DFT results

the reactant complex of the gas-phase abstraction Ga(C2H5)3 + Cl → Ga(CH3CH)(C2H5)2 + HCl, doublet by ωB97X-D3(BJ) => C-H internuclear distance for the bond broken in going from reactants to products 1.10 Å, carbon-hydrogen bond order from Mayer analysis for the bond that the reaction breaks 0.94, distance between the Cl and H atoms that become bonded in the reaction 3.16 Å, Mayer bond index of the Cl-H bond that the reaction creates 0.00
transition state of the gas-phase abstraction Pt(MeCp)(CH3)3 + CF3 → Pt(cyclo[C(CH2)CHCHCHCH])(CH3)3 + CHF3, doublet path by ωB97X-D3(BJ) => r(C–H) for the bond being broken 1.28 Å, MBO of the breaking C–H bond 0.64, forming C–H bond length 1.43 Å, Mayer bond order between the bond-forming C and H atoms 0.41
product complex of the gas-phase abstraction Cu(iPr-amd) + NH2 → Cu(CH3CH(CH3)NC(CH3)NC(CH3)CH3) + NH3, doublet; iPr-amd: N,N'-diisopropylacetamidinate by ωB97X-D3(BJ) => C-H internuclear distance for the bond broken in going from reactants to products 3.33 Å, carbon-hydrogen bond order from Mayer analysis for the bond that the reaction breaks 0.00, distance between the N and H atoms that become bonded in the reaction 1.02 Å, Mayer bond index of the N-H bond that the reaction creates 0.96
transition state of the gas-phase abstraction Ru(cymene)(chd) + CH3 → Ru(cyclo[C(CH(CH2)(CH3))CHCHC(CH3)CHCH])(chd) + CH4, doublet path; chd: 1,3-cyclohexadiene, cymene: p-cymene by ωB97X-D3(BJ) => r(C–H) for the bond being broken 1.32 Å, MBO of the breaking C–H bond 0.53, forming C–H bond length 1.37 Å, Mayer bond order between the bond-forming C and H atoms 0.54
formation of PtH(CH<sub>3</sub>)(PF<sub>3</sub>)<sub>3</sub> from Pt(PF<sub>3</sub>)<sub>3</sub> and CH<sub>4</sub> by gas-phase oxidative addition by ωB97X-D3(BJ) (remark: the path may end in a higher isomer of the product) => C···H distance for the cleaved bond in the product 3.79 Å, Mayer's bond order for the ruptured carbon-hydrogen bond in the reaction product 0.12, interatomic distance R(Pt-C) of the newly created bond in the product 2.16 Å, Mayer bond order (MBO) of the newly formed Pt–C bond in the product 0.72, interatomic distance R(Pt-H) of the newly created bond in the product 1.63 Å, Mayer bond order (MBO) of the newly formed Pt–H bond in the product 0.74
transition state of the gas-phase abstraction Cu(iPr-amd) + Cl → Cu(CH3CH(CH3)NC(CH2)NCH(CH3)CH3) + HCl, doublet path; iPr-amd: N,N'-diisopropylacetamidinate by ωB97X-D3(BJ) => r(C–H) for the bond being broken 1.34 Å, MBO of the breaking C–H bond 0.47, forming Cl–H bond length 1.49 Å, Mayer bond order between the bond-forming Cl and H atoms 0.57
gas-phase [Co(tmeda)Cl<sub>2</sub>] + NH<sub>2</sub> ⟶ [Co(CH<sub>3</sub>N(CH<sub>3</sub>)CH<sub>2</sub>CHN(CH<sub>3</sub>)CH<sub>3</sub>)Cl<sub>2</sub>] + NH<sub>3</sub>, tmeda: tetramethylethylenediamine by ωB97X-D3(BJ) => r(C–H) of the reacting bond in the first reactant 1.11 Å, Mayer bond order (MBO) of the reactive C–H bond in the first reactant 0.93, net charge on the Co atom in reactant 1 by Hirshfeld partitioning 0.26 e, net atomic charge on the first reactant's reaction-site C from Hirshfeld population analysis -0.02 e
gas-phase abstraction Ir(EtCp)(CO)2 + Cl → Ir(cyclo[C(CH2CH2)CHCHCHCH])(CO)2 + HCl by ωB97X-D3(BJ) => r(C–H) of the reacting bond in the first reactant 1.10 Å, Mayer bond order (MBO) of the reactive C–H bond in the first reactant 0.97, net charge on the Ir atom in reactant 1 by Hirshfeld partitioning 0.04 e, net atomic charge on the first reactant's reaction-site C from Hirshfeld population analysis -0.12 e
product complex of the gas-phase abstraction Sc(N(CH3)2)3 + NH2 → Sc(CH3NCH2)(N(CH3)2)2 + NH3, doublet by ωB97X-D3(BJ) => C-H internuclear distance for the bond broken in going from reactants to products 4.22 Å, carbon-hydrogen bond order from Mayer analysis for the bond that the reaction breaks 0.00, distance between the N and H atoms that become bonded in the reaction 1.02 Å, Mayer bond index of the N-H bond that the reaction creates 0.96
product complex of the gas-phase abstraction Ni(tmeda)Cl2 + F → Ni(CH3N(CH2)CH2CH2N(CH3)CH3)Cl2 + HF, doublet; tmeda: tetramethylethylenediamine by ωB97X-D3(BJ) (remark: spin-contaminated) => C-H internuclear distance for the bond broken in going from reactants to products 3.11 Å, carbon-hydrogen bond order from Mayer analysis for the bond that the reaction breaks 0.00, distance between the F and H atoms that become bonded in the reaction 0.96 Å, Mayer bond index of the F-H bond that the reaction creates 0.85
gas-phase oxidative addition Ru(PhEt) + CH4 → RuH(PhEt)(CH3), PhEt: ethylbenzene by ωB97X-D3(BJ) => r(C-H) for the reacting bond of reactant 2 1.10 Å, Mayer bond order in reactant 2 of the C–H bond involved in the reaction 1.00, net atomic charge of C in the second reactant from Hirshfeld analysis -0.17 e
the transition state of the gas-phase abstraction Ru(CH2CHCHCH2)(PhEt) + Br → Ru(cyclo[C(CHCH3)CHCHCHCHCH])(CH2CHCHCH2) + HBr, doublet path; PhEt: ethylbenzene by ωB97X-D3(BJ) => r(C–H) for the bond being broken 1.56 Å, MBO of the breaking C–H bond 0.30, forming Br–H bond length 1.58 Å, Mayer bond order between the bond-forming Br and H atoms 0.67
transition state of the gas-phase abstraction Ru(CH2CHCH2)2(cod) + OH → Ru(cyclo[CH2CH2CHCHCH2CHCHCH])(CH2CHCH2)2 + H2O, doublet path; cod: 1,5-cyclooctadiene by ωB97X-D3(BJ) => r(C–H) for the bond being broken 1.14 Å, MBO of the breaking C–H bond 0.83, forming O–H bond length 1.63 Å, Mayer bond order between the bond-forming O and H atoms 0.17